optB86b-vdW predicts that Sn₂GeSeTe₂ (space group P3m1) has a directionally averaged hole effective mass (harmonic mean) of 0.262 m0.
WC predicts that SnGeSi₁₀ (space group Pm) (remark: doubtful: the gap is so narrow that the bands may be inverted) has a directionally averaged hole effective mass (harmonic mean) of 0.257 m0.
PBE+D3(BJ) gives TaVMoWO11 (space group R3m) (remark: doubtful) a directionally averaged hole effective mass (harmonic mean) of 2.624 m0.
DFT (r2SCAN) predicts that In₃Al₂GaN₆ (space group P31m) has a directionally averaged hole effective mass (harmonic mean) of 0.427 m0, a G_VRH of 78.86 GPa, a Hill-averaged Young's modulus of 204.1 GPa, a highest Γ-point phonon frequency of the simulation cell of 716.3 cm-1, an E_mix (ref. InGaN₂ and InAlN₂, both P3m1) of -1.422 meV atom⁻¹ and a Poisson's ratio from the Hill-averaged bulk and shear moduli of 0.294.